Calculations on one impact of a neutral 25 eV Ne atom on bare monoclinic HfO2(-111) (incident along the normal, on a line that passes 0.80 Å from O 1.2 Å below the top and 1.59 Å from Hf 1.2 Å below the top, slab at 0 K, depths below the host's highest atom, negative above it) with r²SCAN molecular dynamics (remark: one trajectory, not a mean) yield a total kinetic energy of the slab atoms after 27.1 fs of 10.01 eV, a total kinetic energy of the slab atoms after 35.6 fs of 9.26 eV, a total kinetic energy of the slab atoms after 68 fs of 8.75 eV, a total kinetic energy of the slab atoms after 100.6 fs of 9.23 eV, a total kinetic energy of the slab atoms after 127.2 fs of 8.45 eV and a total kinetic energy of the slab atoms after 211.2 fs of 9.56 eV.

With r²SCAN molecular dynamics, we obtain for one impact of a neutral 25 eV Ar atom on freestanding 1L h-BN (incident along the normal, aimed at a point 0.1 Å from the middle of the widest gap between the top atoms, on a line that passes 1.35 Å from N at the top and 1.38 Å from B at the top, slab at 0 K, depths below the host's highest atom, negative above it) (remark: one trajectory, not a mean) a total kinetic energy of the slab atoms after 75.9 fs of 13.76 eV, a total kinetic energy of the slab atoms after 100.5 fs of 9.08 eV and a total kinetic energy of the slab atoms after 142.5 fs of 12.70 eV.

Calculations on one impact of a neutral 50 eV Ar atom on α-cristobalite SiO2 (101) with 4.9 Q3 silanols/nm², after 2.5 HF/nm² was added (projectile launched perpendicular to the surface, aimed to miss oxygen 1.1 Å deep by 1.30 Å and silicon 2.1 Å deep by 0.26 Å, 0 K substrate, depths taken from the highest host atom, negative above it) with r²SCAN molecular dynamics (remark: one trajectory, not a mean) yield a total kinetic energy of the slab atoms after 26.2 fs of 2.79 eV, a total kinetic energy of the slab atoms after 32.1 fs of 13.86 eV, a total kinetic energy of the slab atoms after 50.3 fs of 22.36 eV, a total kinetic energy of the slab atoms after 128.3 fs of 10.05 eV, a total kinetic energy of the slab atoms after 208.8 fs of 10.92 eV and a total kinetic energy of the slab atoms after 262.2 fs of 9.03 eV.

Calculations on one impact of a neutral 15 eV Ar atom on reconstructed variant of F-bearing amorphous Al2O3 (normal incidence, aimed 0.1 Å from the highest Al atom, on a line passing 0.84 Å from an F 1.3 Å above the top and 0.10 Å from an Al at the top, slab at 0 K, depths below the host's highest atom, negative above it) with r²SCAN molecular dynamics (remark: one trajectory, not a mean; a learned potential made the glass) yield a total kinetic energy of the slab atoms after 267.2 fs of 4.86 eV.

Calculations on one impact of a neutral 15 eV Ar atom on GaN(0001), with three Cl for every four top Ga atoms (incident along the normal, on a line that passes 1.42 Å from Cl 1.8 Å above the top and 0.16 Å from Ga 0.1 Å below the top, slab at 0 K, depths below the host's highest atom, negative above it) with r²SCAN molecular dynamics (remark: one trajectory, not a mean) yield a total kinetic energy of the slab atoms after 1.3 fs of 0.00 eV, a total kinetic energy of the slab atoms after 8.9 fs of 0.00 eV, a total kinetic energy of the slab atoms after 16.6 fs of 0.01 eV, a total kinetic energy of the slab atoms after 24.7 fs of 0.39 eV, a total kinetic energy of the slab atoms after 30.3 fs of 1.60 eV and a total kinetic energy of the slab atoms after 34.4 fs of 3.00 eV.

Calculations on one impact of a neutral 50 eV Ar atom on bare MgO(100) (incident along the normal, aimed at a point 0.1 Å from the highest Mg atom, on a line that passes 0.10 Å from Mg at the top and 0.09 Å from O 2.1 Å below the top, slab at 0 K, depths below the host's highest atom, negative above it) with r²SCAN molecular dynamics (remark: one trajectory, not a mean) yield a total kinetic energy of the slab atoms after 0.8 fs of 0.00 eV, a total kinetic energy of the slab atoms after 5 fs of 0.00 eV, a total kinetic energy of the slab atoms after 9.2 fs of 0.00 eV, a total kinetic energy of the slab atoms after 13.4 fs of 0.00 eV, a total kinetic energy of the slab atoms after 17.7 fs of 0.94 eV and a total kinetic energy of the slab atoms after 20.8 fs of 12.97 eV.

Calculations on one impact of a neutral 25 eV Ar atom on bare amorphous InGaZnO4 (incident along the normal, on a line that passes 1.57 Å from Ga 1.9 Å below the top and 1.76 Å from O 2.2 Å below the top, slab at 0 K, depths below the host's highest atom, negative above it) with r²SCAN molecular dynamics (remark: one trajectory, not a mean; a learned potential made the glass) yield a total kinetic energy of the slab atoms after 1.2 fs of 0.00 eV, a total kinetic energy of the slab atoms after 7.1 fs of 0.00 eV, a total kinetic energy of the slab atoms after 13 fs of 0.00 eV, a total kinetic energy of the slab atoms after 19 fs of 0.02 eV, a total kinetic energy of the slab atoms after 25.1 fs of 0.14 eV and a total kinetic energy of the slab atoms after 30.3 fs of 0.82 eV.

Calculations on one impact of a neutral 25 eV O atom on restructured bare β-Si3N4(0001) surface (impinging along the normal, 0.1 Å from the highest Si atom, its line 0.10 Å from an Si 0.6 Å down from the top and 1.66 Å from an N at the top, 0 K slab, depth counted downward from the host's highest atom, negative above it) with r²SCAN molecular dynamics (remark: one trajectory, not a mean) yield a total kinetic energy of the slab atoms after 0.5 fs of 0.00 eV, a total kinetic energy of the slab atoms after 4.1 fs of 0.00 eV, a total kinetic energy of the slab atoms after 7.7 fs of 0.02 eV, a total kinetic energy of the slab atoms after 11.3 fs of 0.10 eV, a total kinetic energy of the slab atoms after 14.9 fs of 4.65 eV and a total kinetic energy of the slab atoms after 18.8 fs of 18.29 eV.

With r²SCAN molecular dynamics, we obtain for one impact of a neutral 50 eV Ar atom on bare Cu(111) surface (incidence angle 30° from the surface normal, impact parameters 0.44 and 1.77 Å to two top-layer Cu atoms, slab at 0 K, depth measured from the topmost host atom, positive inward) (remark: one trajectory, not a mean) a total kinetic energy of the slab atoms after 0.8 fs of 0.00 eV, a total kinetic energy of the slab atoms after 5 fs of 0.00 eV, a total kinetic energy of the slab atoms after 9.2 fs of 0.00 eV, a total kinetic energy of the slab atoms after 13.4 fs of 0.00 eV, a total kinetic energy of the slab atoms after 17.7 fs of 0.04 eV and a total kinetic energy of the slab atoms after 22.5 fs of 7.20 eV.

With r²SCAN molecular dynamics, we obtain for one impact of a neutral 5 eV Cl atom on (2×1)-reconstructed silicon (100) surface with one chlorine atom bonded to each dimer atom (θ_i = 0°, b = 1.91 Å from Si at −1.2 Å and 0.14 Å from Si at −2.5 Å relative to the top, T_slab = 0 K, depth positive below the host's top atom and negative above) (remark: one trajectory, not a mean) a total kinetic energy of the slab atoms after 299.7 fs of 2.00 eV.

With r²SCAN molecular dynamics, we obtain for one impact of a neutral 15 eV Ar atom on clean Ge(100)-p(2×2) with buckled dimers (θ_i = 0°, b = 1.00 Å from Ge at −1.6 Å and 1.57 Å from Ge at −3.0 Å relative to the top, T_slab = 0 K, depth positive below the host's top atom and negative above) (remark: one trajectory, not a mean) a total kinetic energy of the slab atoms after 252.5 fs of 3.41 eV and a total kinetic energy of the slab atoms after 546.5 fs of 3.04 eV.